PBEsol ΔSCF on r2SCAN geometries gives S$_{O}$-Al$_{Hf}$ in monoclinic HfO$_{2}$ (space group P2$_{1}$/c, No. 14) (charge +3, on the O site with 3 Hf at 2.04 to 2.14 Å, atom: S with 2 O at 1.57 to 1.61 Å, 1 Al at 2.30 Å and 2 Hf at 2.68 to 3.32 Å, part of the defect) (remark: such values missed their lab check, which had only other elements) a core-level S 2p binding-energy shift (relative to S on O's site at charge 0) of 5.63 eV.

HSE06 ΔSCF on HSE06+D3(BJ) geometries gives an S atom (bonded to 3 Mo at 2.35 to 2.36 Å; 1.0 Å from the defect's centre; 1.6 Å into the monolayer MoS2 from the interface) at an S vacancy (charge 0; 1.5 Å into the monolayer MoS2 from the interface) in a stack of amorphous SiO2 on monolayer MoS2 (remark: atoms' shifts narrowly missed their lab check; one small model of the interface; includes a wider rearrangement of the stack; atoms move off their sites) a core-level S 2p binding-energy shift (relative to the mean line inside the monolayer MoS2 without the defect) of -0.10 eV.

HSE06 ΔSCF on r2SCAN geometries gives S on Si's site next to interstitial Ni in diamond cubic Si (space group Fd-3m) (charge 0, atom: S with 1 Ni at 2.17 Å and 3 Si at 2.22 to 2.37 Å, part of the defect) (remark: such values missed their lab check, which had only other elements; one k-point can split like atoms by about 0.3 eV; less sure, as charge may have moved towards the hole) a core-level S 2p binding-energy shift (relative to S on Si's site at charge 0) of -0.12 eV.

HSE06 ΔSCF on r2SCAN geometries gives S$_{C}$-B$_{C}$ in cubic diamond (C) (charge +1, atom: S with 3 C at 1.70 Å and 1 B at 1.72 Å, part of the defect) (remark: such values missed their lab check, which had only other elements; one k-point can split like atoms by about 0.3 eV) a core-level S 2p binding-energy shift (relative to S on C's site at charge +2) of -1.87 eV.

HSE06 ΔSCF on r2SCAN geometries gives H$_{i}$-Vac$_{S}$ in zincblende ZnS (charge -1, atom: S with 4 Zn at 2.31 to 2.69 Å, 3.6 Å from the defect) (remark: such values missed their lab check, which had only other elements) a core-level S 2p binding-energy shift (relative to the perfect crystal) of -0.59 eV.

HSE06 ΔSCF on r2SCAN geometries gives S$_{As}$-Mg$_{Ga}$ in zincblende GaAs (charge 0, atom: S with 3 Ga at 2.45 Å and 1 Mg at 2.49 Å, part of the defect) (remark: such values missed their lab check, which had only other elements; one k-point can split like atoms by about 0.3 eV) a core-level S 2p binding-energy shift (relative to S on As's site at charge +1) of -0.39 eV.